First-principles data

r²SCAN run on tetragonal Fe2Ni (I4/mmm) finished: r2SCAN saturation magnetization μ_0M_s = 2.13 T
G0W0@HSE06 with spin-orbit coupling run on trigonal SrGa4Bi2Sb2 (P-3m1), start: HSE06 finished: G0W0 class margin = 0.02 eV, E_inv (G0W0, negative for inverted bands) = -0.56 eV, lasting inversion energy from one-shot GW = 0.00 eV
r²SCAN run on trigonal TiWSn2 (P-3m1) finished: maximum magnetic moment on an individual atom = 1.33 μB, magnetization = 0.03 T, absolute value of the spin polarization at EF = 19 %
r²SCAN run on Ta2MoC2 (I4/mmm) finished: ρ = 12.94 g/cm3, energy relative to competing phases = 95 meV/atom, cohesive energy (E_coh) = 7.82 eV/atom, total DOS at the Fermi energy = 0.35 per eV per atom
r²SCAN+rVV10 run on orthorhombic nitrogen dioxide (Pnma), (102) surface (remark: perhaps lowered by a distortion) finished: E_surf = 0.17 J/m²
r²SCAN+rVV10 run on orthorhombic Al4As2Se3 (Cmc2_1) finished: formation energy from the elements = -0.81 eV/atom
r²SCAN run on orthorhombic Pa3Cr2Si3 (Cmcm) finished: ρ = 9.63 g/cm3, cohesive energy (E_coh) = 5.44 eV/atom, total DOS at the Fermi energy = 0.898 per eV per atom
r²SCAN+rVV10 run on monoclinic Y4As2Se3 (Cc) finished: total magnetic moment per atom = 0.00 μ_B/atom
r²SCAN+U run on Mo2O3 (Ia-3) finished: formation energy from the elements = -1.84 eV/atom
r²SCAN run on triclinic Zr2GeO6 (P-1) finished: volume per atom = 10.9 Å³/atom
r²SCAN+U run on orthorhombic Co2VO5 (Pnnm) finished: ρ = 4.02 g/cm3, energy relative to competing phases = 85 meV/atom
r²SCAN+DMFT at 600 K with a fixed double counting run on FeRhGa2 (Fm-3m), double counting: fixed, bands: r2scan, kelvin: 600 finished: DMFT magnetic-ion character of the band-edge states (lesser of the two edge values, 0 if there is no gap or a broad band defines it) = 0.00 %